| compound | symmetry | system | method | remark | result |
|---|---|---|---|---|---|
| wurtzite ZnO with Y on 12.5% of the cation sites and compensating vacancies on 6.25% of the cation sites | - | stress-free, one quasi-random Zn39Y6O48 cell, lowest unconstrained path found for polarization reversal in 48 formula units | PBEsol | not checked against measurements | switching barrier 56.3 meV per formula unit |
| NiCl–Cl bond-breaking step NiCl2* → NiCl* + Cl* on Ni-terminated δ-Ni2Si(100) (b < a < c) with 5.7 I nm⁻² preadsorbed | - | slab area 1.05 × 10⁻¹⁴ cm² per cell | harmonic transition-state theory on optB88-vdW//rev-vdW-DF2 | the same calculation in rev-vdW-DF2 missed its lab check on clean surfaces' barriers; it may split as it lands; the barrier may be too low, as DFT didn't follow the whole path | log10 of the forward rate constant in s⁻¹ (200 °C) 3.5; log10 of the forward rate constant in s⁻¹ (300 °C) 5.0; log10 of the forward rate constant in s⁻¹ (400 °C) 6.1 |
| GaP | F-43m | recoiling P atom, single 13.1 eV recoil event, 4 Ga nearest neighbours, 144-atom supercell at 0 K, initial velocity ~3° from [100] and 52° from the vector to one of those neighbours, aimed to miss the Ga atom 4.2 Å ahead by 1.8 Å | r2SCAN molecular dynamics | - | potential energy over the perfect crystal's (at 40.29 fs) 8.84 eV; potential energy over the perfect crystal's (at 57.7 fs) 10.84 eV; potential energy over the perfect crystal's (at 89.01 fs) 10.80 eV; potential energy over the perfect crystal's (at 130.75 fs) 10.88 eV; potential energy over the perfect crystal's (at 193.36 fs) 10.49 eV; potential energy over the perfect crystal's (at 292.49 fs) 9.90 eV |
| free-standing graphene with a four-atom hole (one C and its three neighbours) | - | repeating cell of 68 sheet atoms | r2SCAN+rVV10 | - | radius of the widest straight channel through the sheet (to the nuclei) 2.25 Å; out-of-plane buckling 0.00 Å; largest displacement of an atom as the defect relaxes 0.43 Å |
| Cd single atom + V_Se(top) in free-standing GaSe monolayer | - | landing site when arriving from above | r2SCAN+rVV10 | - | Bader charge of Cd 0.03 e; Hirshfeld moment of Cd 0.00 μB; net spin moment 0.0 μB; shortest Cd-Ga distance 3.79 Å |
| Al(111) (clean) | - | band of the Al-Cl stretch of Cl bonded to Al and Mo (2 modes per cell) at the reacting site after the step MoCl5 → MoCl4* + Cl*, computational cell 1.1 nm² in area | PBEsol | not checked against measurements; the product may have lower forms | infrared intensity (per cell, field normal to the surface) 11 km/mol |
| Ca-doped m-Hf0.5Zr0.5O2 (P21/c), 6.25 cat% Ca, with 3.12% compensating O vacancies | - | epitaxially strained to the (001) plane of the polar phase at -2% biaxial strain, in its own lowest-energy orientation, single Hf15Zr15Ca2O62 SQS | HSE06 on r2SCAN+rVV10 geometries | not checked against measurements | energy relative to the polar Pca21 film -33.0 meV per formula unit |
| beryllium- and silicon-codoped wurtzite AlN, with 25% and 25% of cation sites occupied, respectively | - | cell relaxed to zero stress, single Al24Be12Si12N48 SQS, all units switched together via the layered hexagonal phase | r²SCAN | not checked against measurements | switching barrier 372.5 meV per formula unit; energy of the reversed state relative to the start, with the dopants left in place 1.0 meV per formula unit; spontaneous polarization (half the charge switched along c) 146.8 μC/cm² |